First-principles data

Q: What does r2SCAN+rVV10 give for Zn₁₁Sn₃Ge₄Sb₂Te₁₀ [#119]?
A: The net spin moment is 0.00 μ_B/atom.

Task: estimate the r2SCAN+rVV10 result for Ga₃SbAs₂ [#9].
Answer: net spin moment 0.00 μ_B/atom

Q: What does DFT-r2SCAN give for Co₆InN₃ [#129] (remark: the magnetic order is undecided)?
A: The net spin moment is 0.82 μ_B/atom.

Q: What does DFT-r2SCAN give for Sr₂TaP₂ [#26]?
A: The net spin moment is 0.00 μ_B/atom.